Crystal; Case; Theory; Remark; Result
amorphous InGaZnO4 of low density (4.75 g/cm³); Ga atom (bonded to 4 O at 1.83 to 1.89 Å), defect-free, quenched sample 2; LAK on r2SCAN geometries; "such values missed their lab check; a learned potential made the glass; the sign means little, as η is near 1"; C_Q(⁷¹Ga) 15.7 MHz
amorphous In-Ga oxide (In:Ga = 2:1); Ga atom (bonded to 4 O at 1.81 to 1.88 Å) (the higher in coupling of 2 such), defect-free, quenched sample 1; HSE06 on r2SCAN geometries; "such values missed their lab check; a learned potential made the glass"; C_Q(⁷¹Ga) 26.5 MHz
a-In–Ga–Zn–O with cation ratio In:Ga:Zn = 1:1:2; "Ga atom (bonded to 4 O; 3.61 Å from the defect) at an O vacancy holding two H (charge 0; as two H on metals; the missing O was bonded to 1 In and 3 Zn; nearest metals Zn at 1.8 Å, In at 2.1 Å, Zn at 2.1 Å, Zn at 2.6 Å and Zn at 3.5 Å)"; r2SCAN; "such values missed their lab check; a learned potential made the glass"; "C_Q(⁷¹Ga) -15.0 MHz; asymmetry ηQ of the quadrupole coupling tensor 0.54"
a-In–Ga–Zn–O with cation ratio In:Ga:Zn = 2:1:2; Ga atom (bonded to 5 O at 1.86 to 2.09 Å), no defects, quench #1; r2SCAN with semicore states; "such values missed their lab check; a learned potential made the glass"; C_Q(⁷¹Ga) 28.4 MHz
a-In–Ga–Zn–O with cation ratio In:Ga:Zn = 3:1:2; "Ga atom (bonded to 5 O; 3.66 Å from the defect) at interstitial H (charge -1; as H on metal; nearest metals In at 1.7 Å, Zn at 2.4 Å, Zn at 2.4 Å, Zn at 2.5 Å and In at 2.8 Å)"; LAK on r2SCAN geometries; "such values missed their lab check; a learned potential made the glass; usually not the lowest form at this charge; the sign means little, as η is near 1"; C_Q(⁷¹Ga) 9.6 MHz
amorphous Ga-Zn-O with Ga:Zn = 1:5; "Ga atom (bonded to 4 O; 3.73 Å from the defect) at interstitial H (charge -1; as a hydroxyl; nearest metals Ga at 2.4 Å, Zn at 2.5 Å, Zn at 2.5 Å, Zn at 2.6 Å and Zn at 3.0 Å)"; r2SCAN; "such values missed their lab check; a learned potential made the glass; it may ionize in a larger cell; metals trap two of the electrons, and in HSE06 such forms are almost never as stable as charge +1; includes a lasting rearrangement of the glass"; "C_Q(⁷¹Ga) -19.2 MHz; asymmetry ηQ of the quadrupole coupling tensor 0.51"
a-In–Ga–Zn–O with cation ratio In:Ga:Zn = 2:1:1; "Ga atom (bonded to 5 O; 3.69 Å from the defect) at an O vacancy (charge +2; the missing O was bonded to 1 In, 1 Ga and 2 Zn; nearest metals Zn at 1.9 Å, Ga at 2.0 Å, In at 2.0 Å, Zn at 2.7 Å and Zn at 3.7 Å)"; r2SCAN; "such values missed their lab check; a learned potential made the glass; includes a lasting rearrangement of the glass"; "C_Q(⁷¹Ga) -18.1 MHz; asymmetry ηQ of the quadrupole coupling tensor 0.23"
amorphous In-Ga-Zn oxide (In:Ga:Zn = 4:2:3); "Ga atom (bonded to 5 O; to 4 O without the defect; 3.52 Å from the defect) at an O vacancy holding two H (charge +2; as one H on metal and a hydroxyl; the missing O was bonded to 4 In; nearest metals In at 2.1 Å, In at 2.3 Å, In at 2.6 Å, In at 2.6 Å and In at 3.3 Å)"; r2SCAN; "such values missed their lab check; a learned potential made the glass"; "C_Q(⁷¹Ga) -22.4 MHz; asymmetry ηQ of the quadrupole coupling tensor 0.59"
a-In–Ga–Zn–O with cation ratio In:Ga:Zn = 2:1:3; "Ga atom (bonded to 4 O; 3.16 Å from the defect) at interstitial H (charge -1; as H on metal; nearest metals Zn at 1.6 Å, Zn at 1.9 Å, Zn at 2.8 Å, Zn at 3.0 Å and In at 3.1 Å)"; LAK on r2SCAN geometries; "such values missed their lab check; a learned potential made the glass; the structure isn't a minimum in HSE06; usually not the lowest form at this charge; the sign means little, as η is near 1"; C_Q(⁷¹Ga) 6.6 MHz
amorphous Ga2O3; "Ga atom (bonded to 5 O; 3.41 Å from the defect) at interstitial H (charge -1; as H on metal; nearest metals Ga at 1.5 Å, Ga at 2.9 Å, Ga at 2.9 Å, Ga at 3.0 Å and Ga at 3.3 Å)"; HSE06 on r2SCAN geometries; "such values missed their lab check; a learned potential made the glass; usually not the lowest form at this charge"; C_Q(⁷¹Ga) 13.1 MHz
a-In–Ga–Zn–O with cation ratio In:Ga:Zn = 5:1:3; "Ga atom (with a share of the trapped electrons; neighbours O at 1.87, 1.87 and 1.98 Å; nearest metal In at 2.71 Å; 2.09 Å from the defect) at an O vacancy holding one H (charge -1; as H on metal; the missing O was bonded to 1 Ga and 2 Zn; nearest metals Zn at 2.0 Å, Zn at 2.0 Å, Ga at 2.1 Å, In at 2.6 Å and Ga at 3.3 Å)"; HSE06 on r2SCAN geometries; "such values missed their lab check; a learned potential made the glass; metals trap two of the electrons, and in HSE06 such forms are almost never as stable as charge +1; the sign means little, as η is near 1"; "C_Q(⁷¹Ga) 15.1 MHz; asymmetry ηQ of the quadrupole coupling tensor 0.94"
amorphous In-Ga-O with In:Ga = 1:2; Ga atom (bonded to 4 O at 1.82 to 1.92 Å) (the higher in coupling of 2 such), no defects, quench #2; r2SCAN; "such values missed their lab check; a learned potential made the glass"; "C_Q(⁷¹Ga) 20.3 MHz; asymmetry ηQ of the quadrupole coupling tensor 0.84"
amorphous In-Ga-Zn oxide (In:Ga:Zn = 1:3:2); "Ga atom (bonded to 4 O; 3.98 Å from the defect) at interstitial H (charge -1; as H on metal; nearest metals Zn at 1.7 Å, Zn at 1.7 Å, Ga at 2.8 Å, Ga at 3.0 Å and Ga at 3.4 Å)"; r2SCAN; "such values missed their lab check; a learned potential made the glass; usually not the lowest form at this charge"; "C_Q(⁷¹Ga) 17.6 MHz; asymmetry ηQ of the quadrupole coupling tensor 0.68"
a-In–Ga–Zn–O with cation ratio In:Ga:Zn = 1:1:4; Ga atom (bonded to 4 O at 1.82 to 1.88 Å) (the lower in coupling of 2 such), no defects, quench #4; r2SCAN with semicore states; "such values missed their lab check; a learned potential made the glass"; C_Q(⁷¹Ga) 9.9 MHz
amorphous Ga-Zn-O with Ga:Zn = 1:1; "Ga atom (bonded to 4 O; 3.13 Å from the defect) at interstitial H (charge +1; as a hydroxyl; nearest metals Ga at 2.2 Å, Zn at 2.4 Å, Zn at 2.5 Å, Zn at 2.6 Å and Ga at 2.7 Å)"; LAK on r2SCAN geometries; "such values missed their lab check; a learned potential made the glass"; C_Q(⁷¹Ga) -11.9 MHz
amorphous Ga-Zn oxide (Ga:Zn = 2:1); "Ga atom (neighbours O at 1.87, 1.90, 1.94 and 2.08 Å; H at 1.69 Å; nearest metal Ga at 2.85 Å; 1.69 Å from the defect) at interstitial H (charge -1; as H on metal; nearest metals Ga at 1.7 Å, Ga at 1.8 Å, Ga at 3.2 Å, Ga at 3.3 Å and Ga at 3.6 Å)"; r2SCAN; "such values missed their lab check; a learned potential made the glass; usually not the lowest form at this charge; includes a lasting rearrangement of the glass"; "C_Q(⁷¹Ga) -11.6 MHz; asymmetry ηQ of the quadrupole coupling tensor 0.68"